Computed values

| Crystal | Theory | Breaking B-F bond distance at the TS [Å] | Magnitude of the imaginary frequency at the transition state in the rigid-slab approximation [cm^-1] | Total net Bader charge of the adsorbed species in the TS geometry [e] | ZPVE correction to the forward barrier height [eV] |
|---|---|---|---|---|---|
| bond scission of adsorbed BF₃ that gives BF₂* and F* on ruthenium (0001) | rev-vdW-DF2 | 2.25 | 136 | -0.69 | -0.06 |